First-principles data

Ga4AlP2As3 (space group R3m), -3% biaxial strain in the (0001) plane / SevenNet-l3i5 (machine-learned potential) / volume: 21.4 Å³/atom
hexagonal Sn2Ag3Ni3 (space group P-6m2) / SevenNet-l3i5 (machine-learned potential) / volume: 16.2 Å³/atom